{"compound": "stibnite Sb2S3", "space_group": "Pnma", "system": "Nb on Sb's site, on the 4c site with 5 S neighbours at a mean 2.70 Å", "method": "DD-RSH-CAM", "remark": "a charge may not be stable; a further charge may be stable; the carriers may be the host's own", "lowest stable charge [e]": -4}